Calculated properties

monolayer of In2Se3 based on the α-In2Se3 structure, at -1% biaxial strain, uniform polarization reversal at fixed lattice, starting with the fourfold metal below and sixfold above, s is the path length over all atoms by r²SCAN+rVV10 (remark: not checked against measurements) -> height of the middle anion above the metals' mean at s = 0.27 Å 0.40 Å, height of the middle anion above the metals' mean at s = 0.55 Å 0.38 Å, height of the middle anion above the metals' mean at s = 0.76 Å 0.36 Å, height of the middle anion above the metals' mean at s = 1.01 Å 0.32 Å, height of the middle anion above the metals' mean at s = 1.25 Å 0.28 Å, height of the middle anion above the metals' mean at s = 1.58 Å 0.21 Å